CsKSnF6 (P312); SevenNet-l3i5 (machine-learned potential); shear modulus (Hill average) 6.83 GPa; Young's modulus (Hill average) 17.87 GPa; elastic constant C11 32.06 GPa; elastic constant C12 19.41 GPa; elastic constant C13 9.18 GPa; elastic constant C33 15.52 GPa
Fe3Co4Ge (P4/mmm); PET-OMat-S (machine-learned potential); shear modulus (Hill average) 72.52 GPa; Young's modulus (Hill average) 189.3 GPa; elastic constant C11 293.3 GPa; elastic constant C12 51.34 GPa; elastic constant C13 139.7 GPa; elastic constant C33 209.4 GPa
LaPdCuLi (#160); PET-OMat-S (machine-learned potential); shear modulus (Hill average) 24.22 GPa; Young's modulus (Hill average) 63.70 GPa; elastic constant C11 87.47 GPa; elastic constant C12 35.60 GPa; elastic constant C13 44.00 GPa; elastic constant C33 96.64 GPa
MoW3Se7Te (#156); rVV10; shear modulus (Hill average) 32.42 GPa; Young's modulus (Hill average) 79.87 GPa; elastic constant C11 165.3 GPa; elastic constant C12 36.87 GPa; elastic constant C13 14.04 GPa
Sc4Al3Ge (#25); MACE-MPA-0 (machine-learned potential); shear modulus (Hill average) 30.99 GPa; Young's modulus (Hill average) 81.03 GPa; Poisson's ratio (Hill average) 0.307; longitudinal speed of sound in a polycrystal 5.734 km/s; transverse speed of sound in a polycrystal 3.025 km/s; elastic Debye temperature 368.3 K
ScB4N5 (#44); PET-MAD-S 1.6 (machine-learned potential); shear modulus (Hill average) 160.4 GPa; Young's modulus (Hill average) 402.9 GPa; Poisson's ratio (Hill average) 0.256; longitudinal speed of sound in a polycrystal 11.54 km/s; transverse speed of sound in a polycrystal 6.608 km/s; elastic Debye temperature 1134 K
Sc4RuNi2Zn (#166); SevenNet-0 (machine-learned potential); shear modulus (Hill average) 18.00 GPa; Young's modulus (Hill average) 50.52 GPa; elastic constant C11 115.1 GPa; elastic constant C12 82.79 GPa; elastic constant C13 73.62 GPa; elastic constant C33 101.1 GPa
IrPdSi2 (#26); MACE-MPA-0 (machine-learned potential); shear modulus (Hill average) 73.84 GPa; Young's modulus (Hill average) 193.5 GPa; Poisson's ratio (Hill average) 0.310; longitudinal speed of sound in a polycrystal 5.176 km/s; transverse speed of sound in a polycrystal 2.715 km/s; elastic Debye temperature 369.0 K